SnVO₄ in I4₁md | r2SCAN+U+rVV10 | total magnetic moment per atom: 0.00 Bohr magnetons per atom
Rb₂Zn₂O₃ in C2/m | DFT-r2SCAN | total magnetic moment per atom: 0.00 Bohr magnetons per atom
Li3Pt3As2 in I213 | DFT-r2SCAN | total magnetic moment per atom: 0.00 Bohr magnetons per atom
SbTe2F6 in P-1 | HSE06+D3 | total magnetic moment per atom: 0.00 Bohr magnetons per atom